formula; case; method; remark; result
m-HfO2; V_O-La_Hf, 3-fold Hf-coordinated O site, mean distance 2.08 Å, total magnetic moment 1 μB for q = 0 and 0 μB for q = -1; DD-r2SCAN; such values missed their lab check; "vertical emission energy for radiative electron capture at charge state 0 0.53 eV; vertical photoionization energy for electron emission from charge state -1 2.44 eV"
ordinary oxygen site in the vicinity of the interface of amorphous SiO2 on amorphous InGaZnO4, model #2; 1.8 Å into the amorphous SiO2 from interface 2, total charge +1, reaction: O-H → H on another O, sought towards the channel's middle; r²SCAN; "one path at one site in one model; only H's modes are counted; not checked against measurements"; "vibrational zero-point term in the forward activation barrier for ¹H -0.035 eV; ZPE correction to the forward barrier (D) -0.025 eV; zero-point energy correction to the reverse barrier for hydrogen -0.037 eV; zero-point vibrational energy correction to the reverse activation barrier, deuterium isotope -0.026 eV; reaction ZPE change, products minus reactants, with ¹H 0.001 eV; change in reaction energy due to zero-point energy, deuterated 0.001 eV"
α-quartz SiO2; point defect Ga_Si, charge 0, spin 1/2, about C1 symmetry, nucleus: Ga with 4 O at 1.76 to 2.00 Å, part of the defect, 2.0 Å from the atom with the most spin; HSE06; HSE06, which gave the structure, may spread the hole too far; "⁶⁹Ga quadrupolar coupling constant CQ 65.3 MHz; asymmetry parameter η 0.10; spin density integrated over the atom's Voronoi cell -0.007 electrons; integrated s spin density inside the atomic PAW sphere -0.003 electrons; l = 1 component of the spin population in the atom's PAW sphere -0.007 electrons; integrated d spin density inside the atomic PAW sphere -0.001 electrons"
gas-phase reaction Ti(NCO)4 → Ti(NCO)3 + NCO; -; a collision-limit estimate on r2SCAN-D4//PBE0-D3(BJ); not checked against measurements; "log10 of the upper limit to the high-pressure-limit rate constant (s⁻¹) at 200 °C -27.0; log10 of the upper limit to the high-pressure-limit rate constant (s⁻¹) at 300 °C -18.9; log10 of the upper limit to the high-pressure-limit rate constant (s⁻¹) at 400 °C -13.2"
otherwise H-saturated Si(110) surface; "band of the bend of H bonded to Ge and Si (the higher in wavenumber of 2 such; one mode per cell) at the reacting site after the step GeH3* → GeH* + H2(g) (at two bonded surface atoms (Si-GeH3 and Si-H)), A_cell = 1.3 nm²"; GGA-PBEsol; "not checked against measurements; the product may have lower forms"; infrared intensity I⊥ (per cell, field perpendicular to the surface plane) 2.1 km/mol
the reaction CH3* → CH2* + H* on Mo(110) precovered with 5.3 CH3 per nm²; 1.12 nm² cell; harmonic transition-state theory on RPBE//rev-vdW-DF2; the layer rearranges into a higher form than its reference, and a lower one may exist; log10 of the reverse rate constant in s⁻¹ at 300 °C, per site at unit coverages 4.4
Ru(CH2C(CH)CH2)(ads) on Ru(0001); -; rev-vdW-DF2; -; "shortest bond from adsorbate Ru to surface Ru 2.35 Å; closest C(ads)–Ru(surf) contact 2.09 Å; adsorbate Ru–C bond length 2.02 Å; max. C-C bond length (adsorbate) 1.46 Å"
InGaZnO4 in the amorphous phase; "O atom (bonded to 1 Ga and 2 Zn; to 2 In and 1 Zn without the defect; 1.78 Å from the defect) at interstitial H (charge -1; as a hydroxyl; nearest metals Zn at 2.2 Å, Ga at 2.4 Å, Ga at 2.6 Å, In at 2.7 Å and Ga at 3.1 Å)"; HSE06 on r2SCAN geometries; "such values missed their lab check; a learned potential made the glass; the structure isn't a minimum in HSE06; metals trap two of the electrons, and in HSE06 such forms are almost never as stable as charge +1; includes a lasting rearrangement of the glass; the sign means little, as η is near 1"; ¹⁷O quadrupole coupling constant (C_Q) -3.05 MHz